At the r²SCAN+rVV10 level, the reaction SiMe3(NMe2) → SiMe3* + NMe2* (SiMe3(NMe2) = (dimethylamino)trimethylsilane) on bare Pt(111) (1.07 nm² cell) (remark: its electronic state is in doubt) shows a Bader charge of the reacting Pt atom at the transition state of 0.20 e, a Bader charge of the reacting Si atom at the transition state of 2.66 e and a Bader charge of the reacting N atom at the transition state of -1.05 e.